intermetallic Ni6GaAl [P4/mmm]; DFT (r2SCAN); net spin moment 0.23 μB/atom
intermetallic ScRuZn [Imma]; DFT (r2SCAN); net spin moment 0.14 μB/atom
CoNi3Rh [C2/c]; DFT (r2SCAN); net spin moment 1.01 μB/atom
intermetallic HfCoCu [Cmcm]; DFT (r2SCAN); net spin moment 0.00 μB/atom